First-principles data

Formula; Symmetry; System; Theory; Remark; Lattice relaxation energy in charge state -1, starting from the relaxed structure of charge state -2 [eV]; Dimensionless Huang–Rhys coupling constant S for the defect relaxing in charge state -1 from its charge -2 geometry; Effective harmonic phonon energy of the q = -1 potential energy curve in the -1/-2 configuration coordinate diagram [meV]; Lattice relaxation energy in charge state -2, starting from the relaxed structure of charge state -1 [eV]; Dimensionless Huang–Rhys coupling constant S for the defect relaxing in charge state -2 from its charge -1 geometry; Effective harmonic phonon energy of the q = -2 potential energy curve in the -1/-2 configuration coordinate diagram [meV]
rutile tin dioxide; No. 136; substitutional nickel on the tin site, total magnetic moment 3 μB for q = -1 and 2 μB for q = -2; HSE06; "the spin is unsure; such values missed their lab check"; 0.72; 11; 60; 0.72; 11; 59